DFT results

crystal, symmetry, case, method, remark, heat of formation [eV per atom]
Ni3SnO4, -, 2D sheet, DFT-PBE, -, -0.71
ScBi3O4Se2, Amm2, -, SevenNet-0 (machine-learned potential), -, -1.48
tetragonal MgSn2PbO4, I4mm, -, DFT (LDA), -, -1.73
monoclinic ordered RuGe0.5Si0.5, P21, -, RPBE, doubtful: it includes the strain energy of another functional's geometry, -0.40